With AM05, we obtain for LaLuO3 [P3m1] (-1.5% uniaxial strain along [11-20]) a harmonic mean of the directional hole effective masses of 1.108 m_e.
Calculations on MnCo [Pm-3m] with rSCAN yield a magnetization M of 2.04 μB per atom.
With r²SCAN, we obtain for ScTi3Bi2P2 [P3m1] (P3m1 configuration, 24% heteroatomic pairs) an a-axis lattice constant of 3.711 Å, a c of 13.19 Å, a theoretical density of 7.059 g/cm3 and an average nearest-neighbor distance ⟨dNN⟩ of 2.592 Å.
With rVV10, we obtain for PuPt5 [R3m] an average DOS within approximately ±0.4 eV of the Fermi level of 1.403 states/eV per atom and a highest spin moment of any atom of 4.382 μ_B.
Calculations on Ni2P2O7 [C2/m] with r²SCAN yield a highest spin moment of any atom of 1.735 μ_B.
With r2SCAN50, we obtain for BaNiO2 [Cmcm] (+2.4% biaxial strain in the (100) plane) a calculated energy band gap of 6.68 eV.
Calculations on HfZrO4 [P-4m2] (+2.4% biaxial strain in the (001) plane) with GGA-PBEsol (remark: doubtful) yield a lowest optical phonon frequency at Γ (imaginary shown as negative) of -35.39 cm⁻¹.
With PET-OMat-S (machine-learned potential), we obtain for Hf6NiGa2 [P-62m] a polycrystalline shear modulus in the Voigt-Reuss-Hill approximation of 51.38 GPa, a VRH-averaged elastic modulus E of 134.1 GPa, an elastic stiffness coefficient c11 of 185.6 GPa, an elastic stiffness coefficient c12 of 77.32 GPa, an elastic stiffness coefficient c13 of 95.25 GPa and an elastic stiffness coefficient c33 of 134.1 GPa.
Calculations on Sr3Au2Zn2As4 [P-3m1] with PET-MAD-S 1.6 (machine-learned potential) (remark: without LO-TO splitting) yield a top zone-centre optical mode of 200 cm⁻¹.
With optB88-vdW, we obtain for AgCu2VSe4 [P-42m] a calculated smallest direct gap of 1.022 eV.
Calculations on MoRh3Al2 [P4/mmm] with HSE yield a lowest optical phonon frequency at Γ (imaginary shown as negative) of 118.8 cm⁻¹.
Calculations on AgPt7 [R-3m] (at p = 7.5 GPa) with GGA-PBEsol yield an atomic volume of 14.8 Å³/atom.
Calculations on Pt3Ag2Cu2 [C2/m] with GGA-PBEsol yield a mean distance between the platinum site and the 12 closest atoms of 2.741 Å.
Calculations on Pb3ZnSTe3 [R3m] with HSE yield an onset of the high-absorption region (α ≥ 10/μm) of 2.178 eV, an optical reflectivity at a wavelength of 589 nm of 32.22 %, a refractive index at a wavelength of 589 nm of 3.585, an optical extinction coefficient at a wavelength of 589 nm of 0.365, a refractive index at a wavelength of 193 nm of 1.103 and an optical extinction coefficient at a wavelength of 193 nm of 1.776.
With GGA-PBEsol, we obtain for Fe5Ge2 [Ibam] (under biaxial strain of -2% in the (001) plane) a magnetization M of 1.21 μB per atom.
With r2SCAN+D3(BJ), we obtain for C2H2N6O4 [P21/c] (remark: doubtful) an electron band mass of 8.78 m_e.
Calculations on ordered Hg0.5Mg0.5S0.75Te0.25 [Cm] with TM yield a calculated smallest direct gap of 0.453 eV.
With r2SCAN+D3(BJ), we obtain for OsCl4 [Cmmm] a highest spin moment of any atom of 1.422 μ_B.
With r2SCAN+D3(BJ), we obtain for TaPtTe5 [Cmcm] (under biaxial strain of +1.5% in the (010) plane) a distance from Ta to its farthest first-shell neighbor of 2.969 Å and a lattice strain Δd/d0 of the (010) planes of -0.988 %.
With r²SCAN, we obtain for ordered La2Ru2Al0.5Ga0.5 [C2] (under biaxial strain of +2.4% in the (100) plane) a distance from Ru to its farthest first-shell neighbor of 3.304 Å and a lattice strain Δd/d0 of the (100) planes of -2.420 %.
Calculations on ordered NaAgGe0.5Sn0.5 [P-6m2] with SevenNet-l3i5 (machine-learned potential) (remark: without LO-TO splitting) yield a top zone-centre optical mode of 202 cm⁻¹.
Calculations on La3RuPb [Pm-3m] with vdW-DF-cx yield an atomic volume of 31.9 Å³/atom.
Calculations on HfZr2Se6 [P-31c] (under biaxial strain of -1% in the (0001) plane) with r2SCAN+D3(BJ) yield an a-axis lattice constant of 6.467 Å, a c of 12.41 Å, a theoretical density of 6.166 g/cm3, an average nearest-neighbor distance ⟨dNN⟩ of 2.661 Å, a shortest Zr–X distance (X in the first shell) of 2.681 Å and a distance from Zr to its farthest first-shell neighbor of 2.681 Å.
Calculations on BaIrPbO6 [P312] with optB88-vdW yield an average DOS within approximately ±0.2 eV of the Fermi level of 0.740 states/eV per atom, a spin polarization ratio near the Fermi energy of 26.45 % and a highest spin moment of any atom of 0.498 μ_B.